{"compound": "Ni3Si4", "space_group": "C2/m", "system": "(010) surface plane, 7.2 Å film", "method": "r2SCAN", "surface energy [J m-2]": 1.82}
{"compound": "FePSe", "space_group": "P2_1/c", "system": "(001) surface plane, 10.6 Å film", "method": "PBEsol", "surface energy [J m-2]": 0.85}
{"compound": "Fe2Co2PtNi", "space_group": "P-3m1", "system": "(10-10) surface, 14.0 Å film", "method": "EAM (force field)", "surface energy [J m-2]": 2.29}
{"compound": "In2GaPSb2", "space_group": "I-4m2", "system": "(100) surface plane, 6.6 Å film", "method": "r2SCAN", "surface energy [J m-2]": 0.56}
{"compound": "BaIr2As2", "space_group": "I4/mmm", "system": "(101) surface plane, 15.4 Å film", "method": "PET-MAD-S 1.6 (machine-learned potential)", "surface energy [J m-2]": 0.89}
{"compound": "LaYGa2", "space_group": "P4/mmm", "system": "(110) surface, 5.1 Å film", "method": "PBEsol", "surface energy [J m-2]": 1.04}
{"compound": "Fe2Ni7", "space_group": "P-31m", "system": "(0001) surface, 18.1 Å film", "method": "optB88-vdW", "remark": "doubtful: it includes the strain energy of another functional's geometry", "surface energy [J m-2]": 2.31}
{"compound": "permanganate of potash (KMnO4)", "space_group": "Pnma", "system": "(001) surface plane, 7.4 Å film", "method": "HSE06", "surface energy [J m-2]": 0.10}